DFT results

Sn2GeMgO4, sheet by GGA-PBEsol (remark: doubtful) => CBM effective mass 0.65 m₀
monoclinic Ba3Al2HfO8 in Cm, #8 by PBE+U => CBM effective mass 0.53 m₀
trigonal Ga2SeS in P3m1, #156, -1.5% biaxial strain in the (0001) plane by r2SCAN+rVV10 => CBM effective mass 0.54 m₀
Ba2ZrPbO6 in I4/m, +0.8% biaxial strain in the (001) plane by GGA-PBEsol => CBM effective mass 0.37 m₀